* hexagonal SnCoIn2 (P63/mmc): PBEsol+SOC electronic density of states near the Fermi level (within about 0.2 eV) 0.744 states/eV per atom, largest local spin magnetic moment μ_spin 0.638 μB, largest magnitude of the atomic orbital moment μL 0.047 μB
* hexagonal Co3N (P6322), spin-unpolarized: v2-sregTM electronic density of states near the Fermi level (within about 0.2 eV) 1.714 states/eV per atom
* cubic TlCoRhTi (F-43m): r2SCAN electronic density of states near the Fermi level (within about 0.2 eV) 0.403 states/eV per atom, ⟨vF⟩ 4.225 10⁵ m/s, spin polarization around the Fermi energy 57.11 %, Hill shear modulus 53.42 GPa, Hill Young's modulus EH 144.4 GPa, elastic modulus C11 206.7 GPa
* tetragonal Mn2NpSi2 (I4/mmm): optB86b-vdW+SOC electronic density of states near the Fermi level (within about 0.2 eV) 1.635 states/eV per atom, largest local spin magnetic moment μ_spin 2.753 μB, largest magnitude of the atomic orbital moment μL 2.897 μB
* orthorhombic PdZr2Si2 (Immm), 6 GPa: LDA electronic density of states near the Fermi level (within about 0.2 eV) 0.623 states/eV per atom
* tetragonal Zn2AgPt3 (P4/mmm): optB88-vdW electronic density of states near the Fermi level (within about 0.2 eV) 0.284 states/eV per atom
* monoclinic SnAu (P21/m): PBEsol electronic density of states near the Fermi level (within about 0.2 eV) 0.407 states/eV per atom, ⟨vF⟩ 9.593 10⁵ m/s
* Co7Ir (P-6m2): PBEsol electronic density of states near the Fermi level (within about 0.2 eV) 1.148 states/eV per atom, spin polarization around the Fermi energy -13.48 %, largest local spin magnetic moment μ_spin 1.757 μB
* MnGaGe (P4/nmm): rSCAN electronic density of states near the Fermi level (within about 0.2 eV) 0.414 states/eV per atom, spin polarization around the Fermi energy 34.83 %, largest local spin magnetic moment μ_spin 2.658 μB [experiment: ordered moment = 1.66 μB (Cu2Sb type, for Mn, M(I) site)]
* hexagonal AlSn4C2Se (P-6m2): rSCAN electronic density of states near the Fermi level (within about 0.2 eV) 0.292 states/eV per atom
* Hf2CN (C2/m), at 4.5 GPa: r2SCAN electronic density of states near the Fermi level (within about 0.2 eV) 0.209 states/eV per atom
* TaVSi (P-62m): r2SCAN electronic density of states near the Fermi level (within about 0.2 eV) 0.292 states/eV per atom, spin polarization around the Fermi energy -17.47 %, largest local spin magnetic moment μ_spin 1.293 μB